Simulation summary

## NiAgAl3 in #160
DFT (PBEsol) results
calculated band gap: 0.00 eV

## Cd3Zn3Te2S2Se2 in #8
GW (G0W0 from PBE) results
calculated band gap: 1.02 eV

## LaSn, (001) film, roughly 13 Å in thickness, outermost La sites occupied by Ba
HSEsol results
calculated band gap: 0.00 eV

## Cs2Li3At5 in C2/m, (010) surface, 7.2 Å film
HSEsol results
calculated band gap: 3.62 eV